Calculated properties

At the r2SCAN level, Zn diffusion along the Σ17 (410)[001] symmetric tilt grain boundary in fcc Cu (remark: this method missed its lab check) shows a ΔE_seg (reference: most stable solute site in bulk Cu, negative = segregation favored) of -0.19 eV.
At the RPBE level, N diffusion along the coincidence interface between Cu (111) and the (0001) face of β-Si3N4 (domain-matched at 9:1 surface unit cells, 0° twist, Si3N4 carrying strains of -0.3% and -0.3%) (remark: the same calculation in r2SCAN missed its lab check; an idealized interface) shows a ΔE_seg (reference: most stable solute site in bulk Cu, negative = segregation favored) of -1.75 eV.
According to r2SCAN, Sn diffusion along the coincidence interface of Cu(111) with Si-terminated 3C-SiC(111) (matched at 13:9 surface cells, rotated by 13.9°, SiC strained by -1.4% and -1.4%) (remark: this method missed its lab check; an idealized interface) has a ΔE_seg (reference: most stable solute site in bulk Cu, negative = segregation favored) of -0.28 eV.